Task: estimate the PBEsol + non-self-consistent spin-orbit coupling on rescaled r²SCAN geometries result for a free-standing (11-20) slab, 0.65 nm thick, of MoP in P-6m2 (4 layers of atoms, upper face decorated with ordered fluorine adatoms (5.6 nm⁻²), J ∥ [0001], T = 300 K) (remark: not checked against measurements).
Answer: ballistic electrical conductance per unit transverse length 6.10 G₀/nm, ballistic electrical conductance divided by cross-section area 0.735 ×10¹⁵ S/m², ballistic G/A as a fraction of the bulk value 0.970, σ/σ_bulk in the constant relaxation time approximation with τ = τ_bulk 0.579 and fraction of the adsorbate-free film's ballistic conductance along the same lattice direction 1.11

Task: estimate the RPBE on rescaled r²SCAN geometries result for a free-standing (110) slab, 2.92 nm thick, of PtAl2 in Fm-3m (14-atomic-layer film with current flowing along [001] at 300 K) (remark: not checked against measurements).
Answer: ballistic electrical conductance per unit transverse length 26.0 G₀/nm, ballistic electrical conductance divided by cross-section area 0.680 ×10¹⁵ S/m², ballistic G/A as a fraction of the bulk value 0.757 and σ/σ_bulk in the constant relaxation time approximation with τ = τ_bulk 0.554

Task: estimate the PBEsol + non-self-consistent spin-orbit coupling on rescaled r²SCAN geometries result for a free-standing (01-11) slab, 0.47 nm thick, of Ta2N in P-3m1 (6 atomic layers thick, terminated on each side by Ta 0.18 Å above the next N plane before relaxation, current in the [2-1-10] direction at 300 K) (remark: not checked against measurements; very sensitive to the Fermi level).
Answer: conductance per unit width in the ballistic limit (Fermi energy shifted by -0.2 eV) 2.63 G₀/nm, conductance per unit width in the ballistic limit (Fermi energy shifted by -0.1 eV) 2.52 G₀/nm, conductance per unit width in the ballistic limit (Fermi energy shifted by +0.1 eV) 3.85 G₀/nm and conductance per unit width in the ballistic limit (Fermi energy shifted by +0.2 eV) 4.38 G₀/nm

Task: estimate the PBEsol + non-self-consistent spin-orbit coupling on rescaled r²SCAN geometries result for a free-standing (110) slab, 1.12 nm thick, of W in Im-3m (5 layers of atoms, upper face decorated with ordered hydrogen adatoms (7 nm⁻²), J ∥ [1-1-1], T = 300 K) (remark: not checked against measurements).
Answer: ballistic electrical conductance per unit transverse length 14.0 G₀/nm, ballistic electrical conductance divided by cross-section area 0.970 ×10¹⁵ S/m², ballistic G/A as a fraction of the bulk value 1.12, σ/σ_bulk in the constant relaxation time approximation with τ = τ_bulk 0.759 and fraction of the adsorbate-free film's ballistic conductance along the same lattice direction 0.865

Q: What does PBEsol + non-self-consistent spin-orbit coupling on rescaled r²SCAN geometries give for a free-standing (001) slab, 1.1 nm thick, of ZrSi2 in Cmcm (6-atomic-layer film with current flowing along [1-10] at 300 K) (remark: not checked against measurements)?
A: The ballistic electrical conductance per unit transverse length is 3.82 G₀/nm, the ballistic electrical conductance divided by cross-section area is 0.272 ×10¹⁵ S/m², the ballistic G/A as a fraction of the bulk value is 1.13 and the σ/σ_bulk in the constant relaxation time approximation with τ = τ_bulk is 1.11.

Q: What does PBEsol + non-self-consistent spin-orbit coupling on rescaled r²SCAN geometries give for a free-standing 0.78 nm thick (10-11) film of NbSi2 in P6222 (20 atomic layers, both faces Si-terminated and cut 0.67 Å above the next Si layer, 300 K, current along [11-2-3]) (remark: not checked against measurements; partly reconstructed from the ideal cut)?
A: The conductance per unit width in the ballistic limit (Fermi energy shifted by -0.2 eV) is 2.46 G₀/nm, the conductance per unit width in the ballistic limit (Fermi energy shifted by -0.1 eV) is 1.52 G₀/nm, the conductance per unit width in the ballistic limit (Fermi energy shifted by +0.1 eV) is 2.28 G₀/nm and the conductance per unit width in the ballistic limit (Fermi energy shifted by +0.2 eV) is 2.70 G₀/nm.

Task: estimate the DFT (r2SCAN) result for a free-standing (11-20) slab, 0.21 nm thick, of Al3Ir in P6_3/mmc (1 atom thick, at 300 K, current in the [0001] direction) (remark: not checked against measurements; partly reconstructed from the ideal cut).
Answer: conductance per unit width in the ballistic limit (Fermi energy shifted by -0.2 eV) 2.06 G₀/nm, conductance per unit width in the ballistic limit (Fermi energy shifted by -0.1 eV) 2.79 G₀/nm, conductance per unit width in the ballistic limit (Fermi energy shifted by +0.1 eV) 1.93 G₀/nm and conductance per unit width in the ballistic limit (Fermi energy shifted by +0.2 eV) 1.99 G₀/nm

Q: What does RPBE on rescaled r²SCAN geometries give for a free-standing 0.7 nm thick (110) film of Nb in Im-3m (3 atomic layers, with 6.4 N atoms/nm² adsorbed in an ordered layer on the top face, 300 K, current along [1-1-1]) (remark: not checked against measurements)?
A: The conductance per unit width in the ballistic limit (Fermi energy shifted by -0.2 eV) is 8.42 G₀/nm, the conductance per unit width in the ballistic limit (Fermi energy shifted by -0.1 eV) is 8.76 G₀/nm, the conductance per unit width in the ballistic limit (Fermi energy shifted by +0.1 eV) is 8.96 G₀/nm and the conductance per unit width in the ballistic limit (Fermi energy shifted by +0.2 eV) is 9.58 G₀/nm.

Q: What does PBEsol on rescaled r²SCAN geometries give for a free-standing (110) slab, 0.29 nm thick, of Ta2Si in I4/mcm (3 atomic layers thick, terminated on each side by Ta 0.75 Å above the next Si plane before relaxation, current in the [001] direction at 300 K) (remark: not checked against measurements; the relaxation wasn't fully converged; functionals differ widely on its moments)?
A: The conductance per unit width in the ballistic limit (Fermi energy shifted by -0.2 eV) is 4.42 G₀/nm, the conductance per unit width in the ballistic limit (Fermi energy shifted by -0.1 eV) is 4.37 G₀/nm, the conductance per unit width in the ballistic limit (Fermi energy shifted by +0.1 eV) is 3.94 G₀/nm and the conductance per unit width in the ballistic limit (Fermi energy shifted by +0.2 eV) is 3.32 G₀/nm.

Task: estimate the PBEsol on rescaled r²SCAN geometries result for a free-standing 1.85 nm thick (111) film of ScAl in Pm-3m (19 atomic layers, both faces Al-terminated, 300 K, current along [1-21]) (remark: not checked against measurements).
Answer: conductance per unit width in the ballistic limit (Fermi energy shifted by -0.2 eV) 6.32 G₀/nm, conductance per unit width in the ballistic limit (Fermi energy shifted by -0.1 eV) 6.35 G₀/nm, conductance per unit width in the ballistic limit (Fermi energy shifted by +0.1 eV) 4.70 G₀/nm and conductance per unit width in the ballistic limit (Fermi energy shifted by +0.2 eV) 5.82 G₀/nm

Q: What does PBEsol + non-self-consistent spin-orbit coupling on rescaled r²SCAN geometries give for a free-standing 1.19 nm thick (001) film of Mo2N in I41/amd (18 atomic layers, 300 K, current along the less conductive in-plane <100> axis) (remark: not checked against measurements)?
A: The conductance per unit width in the ballistic limit (Fermi energy shifted by -0.2 eV) is 8.48 G₀/nm, the conductance per unit width in the ballistic limit (Fermi energy shifted by -0.1 eV) is 8.02 G₀/nm, the conductance per unit width in the ballistic limit (Fermi energy shifted by +0.1 eV) is 5.64 G₀/nm and the conductance per unit width in the ballistic limit (Fermi energy shifted by +0.2 eV) is 6.62 G₀/nm.

Q: What does DFT (r2SCAN) give for a free-standing (110) slab, 0.47 nm thick, of TaC in Fm-3m (3-atomic-layer film with current flowing along [001] at 300 K) (remark: not checked against measurements; magnetic here, unlike the bulk, perhaps spuriously)?
A: The ballistic electrical conductance per unit transverse length is 3.60 G₀/nm, the ballistic electrical conductance divided by cross-section area is 0.589 ×10¹⁵ S/m², the ballistic G/A as a fraction of the bulk value is 0.626, the σ/σ_bulk in the constant relaxation time approximation with τ = τ_bulk is 0.292 and the G↑/(G↑ + G↓) in the ballistic limit (↑ = majority spin) is 47 %.

Task: estimate the RPBE on rescaled r²SCAN geometries result for a free-standing (010) slab, 1.24 nm thick, of TiSi2 in Fddd (a < b < c, 18 atomic layers thick, both surfaces Si-terminated and cut 0.72 Å above the next Ti layer, ordered F adlayer of 4.9 atoms/nm² on the top surface, transport along [100] at 300 K) (remark: not checked against measurements).
Answer: ballistic electrical conductance per unit transverse length 6.99 G₀/nm, ballistic electrical conductance divided by cross-section area 0.434 ×10¹⁵ S/m², ballistic G/A as a fraction of the bulk value 0.657, σ/σ_bulk in the constant relaxation time approximation with τ = τ_bulk 0.428 and fraction of the adsorbate-free film's ballistic conductance along the same lattice direction 0.758

Q: What does DFT (r2SCAN) give for a free-standing (100) slab, 2.9 nm thick, of AuAl2 in Fm-3m (19 atomic layers thick, Al-terminated top and bottom, current in the [011] direction at 300 K) (remark: not checked against measurements)?
A: The conductance per unit width in the ballistic limit (Fermi energy shifted by -0.2 eV) is 26.9 G₀/nm, the conductance per unit width in the ballistic limit (Fermi energy shifted by -0.1 eV) is 26.7 G₀/nm, the conductance per unit width in the ballistic limit (Fermi energy shifted by +0.1 eV) is 26.8 G₀/nm and the conductance per unit width in the ballistic limit (Fermi energy shifted by +0.2 eV) is 23.7 G₀/nm.

Q: What does PBEsol on rescaled r²SCAN geometries give for a free-standing (100) slab, 3.15 nm thick, of OsAl in Pm-3m (21 atomic layers thick, Al-terminated top and bottom, current in the [011] direction at 300 K) (remark: not checked against measurements)?
A: The ballistic electrical conductance per unit transverse length is 47.6 G₀/nm, the ballistic electrical conductance divided by cross-section area is 1.17 ×10¹⁵ S/m², the ballistic G/A as a fraction of the bulk value is 0.856 and the σ/σ_bulk in the constant relaxation time approximation with τ = τ_bulk is 0.817.

Task: estimate the PBEsol on rescaled r²SCAN geometries result for a free-standing (100) slab, 0.9 nm thick, of HfN in Fm-3m (4-atomic-layer film with current flowing along [011] at 300 K) (remark: not checked against measurements).
Answer: ballistic electrical conductance per unit transverse length 12.9 G₀/nm, ballistic electrical conductance divided by cross-section area 1.11 ×10¹⁵ S/m², ballistic G/A as a fraction of the bulk value 0.949 and σ/σ_bulk in the constant relaxation time approximation with τ = τ_bulk 0.739

Task: estimate the PBEsol on rescaled r²SCAN geometries result for a free-standing (111) slab, 2.84 nm thick, of Al2Sc in Fd-3m (25 atomic layers thick, terminated on each side by Al 1.64 Å above the next Sc plane before relaxation, current in the [10-1] direction at 300 K) (remark: not checked against measurements).
Answer: ballistic electrical conductance per unit transverse length 15.6 G₀/nm, ballistic electrical conductance divided by cross-section area 0.429 ×10¹⁵ S/m², ballistic G/A as a fraction of the bulk value 0.787 and σ/σ_bulk in the constant relaxation time approximation with τ = τ_bulk 0.633

Q: What does PBEsol on rescaled r²SCAN geometries give for a free-standing (001) slab, 0.89 nm thick, of Cu3Al in Pmmn (8 atomic planes, both surfaces mixed Al-Cu, terminating cut 0.77 Å above the next Cu plane, b longer than a, at 300 K, conduction along [100]) (remark: not checked against measurements)?
A: The ballistic electrical conductance per unit transverse length is 9.24 G₀/nm, the ballistic electrical conductance divided by cross-section area is 0.802 ×10¹⁵ S/m², the ballistic G/A as a fraction of the bulk value is 0.760 and the σ/σ_bulk in the constant relaxation time approximation with τ = τ_bulk is 0.724.

Q: What does DFT (r2SCAN) give for a free-standing (001) slab, 2.93 nm thick, of TaAs in I4_1md (20-atomic-layer slab, asymmetrically terminated with tantalum on top, at 300 K, conduction along the high-conductance in-plane <100> axis) (remark: not checked against measurements; magnetic here, unlike the bulk, perhaps spuriously)?
A: The conductance per unit width in the ballistic limit (Fermi energy shifted by -0.2 eV) is 10.5 G₀/nm, the conductance per unit width in the ballistic limit (Fermi energy shifted by -0.1 eV) is 8.52 G₀/nm, the conductance per unit width in the ballistic limit (Fermi energy shifted by +0.1 eV) is 5.63 G₀/nm and the conductance per unit width in the ballistic limit (Fermi energy shifted by +0.2 eV) is 5.63 G₀/nm.

Q: What does DFT (r2SCAN) give for a free-standing (0001) slab, 1.28 nm thick, of WC in P-6m2 (9 atomic layers, W-terminated on both sides, ordered N adlayer of 6.8 atoms/nm² on the top surface, T = 300 K, transport along [1-100]) (remark: not checked against measurements)?
A: The ballistic electrical conductance per unit transverse length is 7.36 G₀/nm, the ballistic electrical conductance divided by cross-section area is 0.446 ×10¹⁵ S/m², the ballistic G/A as a fraction of the bulk value is 1.69, the σ/σ_bulk in the constant relaxation time approximation with τ = τ_bulk is 1.35 and the fraction of the adsorbate-free film's ballistic conductance along the same lattice direction is 1.13.

Q: What does PBEsol on rescaled r²SCAN geometries give for a free-standing 0.23 nm thick (0001) film of Ti in P63/mmc (1 atomic layer, 300 K, current along [11-20]) (remark: not checked against measurements)?
A: The conductance per unit width in the ballistic limit (Fermi energy shifted by -0.2 eV) is 5.35 G₀/nm, the conductance per unit width in the ballistic limit (Fermi energy shifted by -0.1 eV) is 5.50 G₀/nm, the conductance per unit width in the ballistic limit (Fermi energy shifted by +0.1 eV) is 6.32 G₀/nm and the conductance per unit width in the ballistic limit (Fermi energy shifted by +0.2 eV) is 6.87 G₀/nm.

Q: What does DFT (r2SCAN) give for a free-standing 1.09 nm thick (111) film of Nb3Al in Pm-3n (15 atomic layers, both faces Al-terminated, 300 K, current along [1-21]) (remark: not checked against measurements)?
A: The conductance per unit width in the ballistic limit (Fermi energy shifted by -0.2 eV) is 3.90 G₀/nm, the conductance per unit width in the ballistic limit (Fermi energy shifted by -0.1 eV) is 3.43 G₀/nm, the conductance per unit width in the ballistic limit (Fermi energy shifted by +0.1 eV) is 3.05 G₀/nm and the conductance per unit width in the ballistic limit (Fermi energy shifted by +0.2 eV) is 2.80 G₀/nm.

Q: What does RPBE on rescaled r²SCAN geometries give for a free-standing (110) slab, 1.3 nm thick, of Al3Sc in Pm-3m (9 atomic layers, Al-terminated on both sides, ordered N adlayer of 4.2 atoms/nm² on the top surface, T = 300 K, transport along [1-10]) (remark: not checked against measurements)?
A: The conductance per unit width in the ballistic limit (Fermi energy shifted by -0.2 eV) is 4.22 G₀/nm, the conductance per unit width in the ballistic limit (Fermi energy shifted by -0.1 eV) is 4.68 G₀/nm, the conductance per unit width in the ballistic limit (Fermi energy shifted by +0.1 eV) is 4.78 G₀/nm and the conductance per unit width in the ballistic limit (Fermi energy shifted by +0.2 eV) is 4.84 G₀/nm.

Q: What does PBEsol on rescaled r²SCAN geometries give for a free-standing (101) slab, 0.44 nm thick, of Al3Zr in I4/mmm (D023, 9 atomic planes, Al on top and bottom, termination cut 0.49 Å over the next Al layer, 300 K, j ∥ [010]) (remark: not checked against measurements; the relaxation wasn't fully converged; functionals differ widely on its moments)?
A: The conductance per unit width in the ballistic limit (Fermi energy shifted by -0.2 eV) is 3.49 G₀/nm, the conductance per unit width in the ballistic limit (Fermi energy shifted by -0.1 eV) is 3.07 G₀/nm, the conductance per unit width in the ballistic limit (Fermi energy shifted by +0.1 eV) is 3.76 G₀/nm and the conductance per unit width in the ballistic limit (Fermi energy shifted by +0.2 eV) is 4.45 G₀/nm.

Task: estimate the PBEsol + non-self-consistent spin-orbit coupling on rescaled r²SCAN geometries result for a free-standing (111) slab, 0.71 nm thick, of Au in Fm-3m (3 layers of atoms, upper face decorated with ordered chlorine adatoms (6.8 nm⁻²), J ∥ [1-21], T = 300 K) (remark: not checked against measurements; the adsorbed atoms are so close that they probably repel and overlap).
Answer: ballistic electrical conductance per unit transverse length 7.24 G₀/nm, ballistic electrical conductance divided by cross-section area 0.794 ×10¹⁵ S/m², ballistic G/A as a fraction of the bulk value 0.898, σ/σ_bulk in the constant relaxation time approximation with τ = τ_bulk 0.656 and fraction of the adsorbate-free film's ballistic conductance along the same lattice direction 0.863

Task: estimate the RPBE on rescaled r²SCAN geometries result for a free-standing (111) slab, 1.91 nm thick, of TaN in Fm-3m (15 atomic layers thick, Ta-terminated top and bottom, current in the [1-21] direction at 300 K) (remark: not checked against measurements).
Answer: conductance per unit width in the ballistic limit (Fermi energy shifted by -0.2 eV) 20.6 G₀/nm, conductance per unit width in the ballistic limit (Fermi energy shifted by -0.1 eV) 21.5 G₀/nm, conductance per unit width in the ballistic limit (Fermi energy shifted by +0.1 eV) 23.6 G₀/nm and conductance per unit width in the ballistic limit (Fermi energy shifted by +0.2 eV) 23.7 G₀/nm

Task: estimate the PBEsol on rescaled r²SCAN geometries result for a free-standing (101) slab, 1.26 nm thick, of Ru2Al3 in I4/mmm (21 atomic layers, symmetric Al termination, as-cut d12 = 0.58 Å to the subsurface Al layer, T = 300 K, I ∥ [010]) (remark: not checked against measurements).
Answer: conductance per unit width in the ballistic limit (Fermi energy shifted by -0.2 eV) 8.70 G₀/nm, conductance per unit width in the ballistic limit (Fermi energy shifted by -0.1 eV) 9.82 G₀/nm, conductance per unit width in the ballistic limit (Fermi energy shifted by +0.1 eV) 7.80 G₀/nm and conductance per unit width in the ballistic limit (Fermi energy shifted by +0.2 eV) 6.69 G₀/nm

Task: estimate the PBEsol on rescaled r²SCAN geometries result for a free-standing (0001) slab, 0.65 nm thick, of Os in P6_3/mmc (3 layers of atoms, upper face decorated with ordered hydrogen adatoms (7.7 nm⁻²), J ∥ [11-20], T = 300 K) (remark: not checked against measurements).
Answer: ballistic electrical conductance per unit transverse length 10.4 G₀/nm, ballistic electrical conductance divided by cross-section area 1.25 ×10¹⁵ S/m², ballistic G/A as a fraction of the bulk value 1.05, σ/σ_bulk in the constant relaxation time approximation with τ = τ_bulk 0.775 and fraction of the adsorbate-free film's ballistic conductance along the same lattice direction 0.827

Q: What does DFT (r2SCAN) give for a free-standing (111) slab, 1.18 nm thick, of Mo in Im-3m (13 layers of atoms, upper face decorated with ordered fluorine adatoms (5.8 nm⁻²), J ∥ [10-1], T = 300 K) (remark: not checked against measurements)?
A: The ballistic electrical conductance per unit transverse length is 6.05 G₀/nm, the ballistic electrical conductance divided by cross-section area is 0.396 ×10¹⁵ S/m², the ballistic G/A as a fraction of the bulk value is 0.344, the σ/σ_bulk in the constant relaxation time approximation with τ = τ_bulk is 0.101 and the fraction of the adsorbate-free film's ballistic conductance along the same lattice direction is 0.806.

Q: What does RPBE on rescaled PBEsol geometries give for a free-standing 0.68 nm thick (111) film of Pt in Fm-3m (3 atomic layers, with 7.5 Cl atoms/nm² adsorbed in an ordered layer on the top face, 300 K, current along [10-1]) (remark: not checked against measurements; the adsorbed atoms are so close that they probably repel and overlap)?
A: The conductance per unit width in the ballistic limit (Fermi energy shifted by -0.2 eV) is 12.8 G₀/nm, the conductance per unit width in the ballistic limit (Fermi energy shifted by -0.1 eV) is 12.7 G₀/nm, the conductance per unit width in the ballistic limit (Fermi energy shifted by +0.1 eV) is 11.8 G₀/nm and the conductance per unit width in the ballistic limit (Fermi energy shifted by +0.2 eV) is 10.7 G₀/nm.